{"compound": "spinel CuIn₅S₈", "method": "a fit to the RPA's screening (on r²SCAN's bands)", "inverse screening length [Å⁻¹]": 1.27}
{"compound": "GaAlN₂", "space_group": "No. 156", "method": "a fit to the RPA's screening (on r²SCAN's bands)", "inverse screening length [Å⁻¹]": 1.40}
{"compound": "Ag₂GaAlSe₄", "space_group": "No. 82", "method": "a fit to the RPA's screening (on r²SCAN's bands)", "inverse screening length [Å⁻¹]": 1.21}
{"compound": "Cu₂BeSiTe₄", "space_group": "No. 82", "method": "a fit to the RPA's screening (on r²SCAN's bands)", "inverse screening length [Å⁻¹]": 1.21}
{"compound": "RbLaSe₄", "space_group": "No. 125", "method": "a fit to the RPA's screening (on r²SCAN's bands)", "inverse screening length [Å⁻¹]": 1.20}
{"compound": "RbNaTa₂O₆", "space_group": "No. 38", "method": "a fit to the RPA's screening (on r²SCAN's bands)", "inverse screening length [Å⁻¹]": 1.37}
{"compound": "CuAlSeS", "space_group": "No. 9", "method": "a fit to the RPA's screening (on r²SCAN's bands)", "inverse screening length [Å⁻¹]": 1.26}
{"compound": "Ca₃AlN₃", "space_group": "No. 14", "method": "a fit to the RPA's screening (on r²SCAN's bands)", "inverse screening length [Å⁻¹]": 1.34}
{"compound": "chalcopyrite MgSnAs₂", "space_group": "No. 122", "method": "a fit to the RPA's screening (on r²SCAN's bands)", "inverse screening length [Å⁻¹]": 1.12}
{"compound": "cubic Sc₂O₃", "space_group": "No. 206", "method": "a fit to the RPA's screening (on r²SCAN's bands)", "inverse screening length [Å⁻¹]": 1.44}
{"compound": "t-ZrO₂", "method": "a fit to the RPA's screening (on r²SCAN's bands)", "inverse screening length [Å⁻¹]": 1.49}
{"compound": "Ag2ZnSiSeS3", "space_group": "Cm", "method": "a fit to the RPA's screening (on r²SCAN's bands)", "inverse screening length [Å⁻¹]": 1.28}
{"compound": "KCu₂VS₄", "space_group": "No. 40", "method": "a fit to the RPA's screening (on r²SCAN's bands)", "inverse screening length [Å⁻¹]": 1.25}
{"compound": "AlF₃", "space_group": "No. 63", "method": "a fit to the RPA's screening (on r²SCAN's bands)", "inverse screening length [Å⁻¹]": 1.46}
{"compound": "Li3VS4", "space_group": "I-42m", "method": "a fit to the RPA's screening (on r²SCAN's bands)", "inverse screening length [Å⁻¹]": 1.19}
{"compound": "SmAlH₆", "space_group": "No. 166", "method": "a fit to the RPA's screening (on r²SCAN's bands)", "inverse screening length [Å⁻¹]": 1.27}